DFT results

With r2SCAN+rVV10, we obtain for w-GaN:Cr with Cr at 4.17% of cation sites (fully relaxed, one Ga$_{46}$Cr$_{2}$N$_{48}$ SQS, uniform switching through the layered hexagonal (P6_3/mmc) structure) a volume per cation site (at the transition state) of 22.16 Å³, a c/a ratio (at the transition state) of 1.409 and a calculated band gap (at the transition state) of 1.09 eV.
With r2SCAN meta-GGA, we obtain for interstitial F diffusion in Os (P6$_{3}$/mmc, no. 194) (highest saddle point along the three-dimensional migration path, F with 4 Os in its first coordination shell) a shortest F-Os distance of 1.93 Å, a distance of F from the nearest ideal Os site of 1.58 Å and a length of F's hop of 1.58 Å.
Calculations on GaN(0001) with F:Ga(top) = 3:4 after 3.8 HF per nm² have adsorbed (in-plane supercell area: 1.05 nm2) with r2SCAN+rVV10 (remark: a rebuilt layer, which a real surface needn't reach; the polar slab has an unscreened field) yield a mean Bader charge (added F bonded to 2 Ga) of -0.75 e and a mean F-Ga bond length (added F bonded to 2 Ga) of 1.992 Å.
Calculations on the etch step (*Si)(*SiH)2SiH + F(g) → (*Si)(*SiH)2Si• + HF(g) (F• taking H) on H/Si(110) at a coverage of one H on every top-layer Si atom (lateral cell size: 1.25 nm²) with HSE06-D3(BJ)//r2SCAN+rVV10 (remark: not checked against measurements) yield a reaction energy (from the separated reactants to the separated products) of -2.50 eV, a reaction energy (from the separated reactants to the adsorbed products, before desorption) of -2.68 eV and a desorption energy of the gaseous product of 0.18 eV.
Calculations on N_O at the 180° domain wall on (010) in polar orthorhombic ZrO$_{2}$ (space group Pca2_1) (wall without tetragonal-mode reversal or polar-layer shift, one q = -1 defect per 54 Å² of wall, located at (0.25, 0.75, 0.25) in the non-polar parent cell, 3-fold O site) with HSE06 on r2SCAN+rVV10 geometries (remark: not checked against measurements; the wall slides freely from some places; uncorrected for its images' field, which can attract the wall) yield a binding energy to the wall (positive if they attract) of 0.391 eV.
Calculations on arsenic vacancy near the HfO$_{2}$/GaAs(110) interface (interface 1 (HfO$_{2}$ on the upper (110) face of GaAs), 0.9 Å into GaAs, bonded to 3 Ga + 1 Hf) with r2SCAN meta-GGA (remark: one site in one model; includes a wider rearrangement of the stack; the defect moves or rebonds away from this site; not converged with the cell's size; the same calculation in HSE06 missed its lab check) yield a transition level above valence band of GaAs (-1/-3) of 0.75 eV.
With LAK on r2SCAN geometries, we obtain for a Ga atom (bonded to 4 O; 3.62 Å from the defect) at an O vacancy holding two H (charge 0; as two H on metals; the missing O was bonded to 1 In, 1 Ga and 1 Zn; nearest metals Zn at 1.8 Å, Ga at 2.1 Å, In at 2.6 Å, Ga at 3.1 Å and Ga at 3.2 Å) in amorphous In-Ga-Zn oxide (In:Ga:Zn = 1:2:1) (remark: such values missed their lab check; a learned potential made the glass) a quadrupole coupling C_Q of ⁷¹Ga of 15.3 MHz.
With r2SCAN+rVV10, we obtain for anion-doped polar o-ZrO$_{2}$ with 1.56% of the anion sites occupied by C and 1.56% of the O sites vacant as charge compensation (zero stress, Zr$_{32}$CO$_{62}$ supercell, single domain, axis 1 ∥ long axis, axis 3 ∥ P (fluorite reference)) a clamped-ion piezoelectric constant e33 of 0.61 C/m², an internal-strain part of the piezoelectric constant e33 of -1.81 C/m² and a clamped-ion elastic constant C33 of 435 GPa.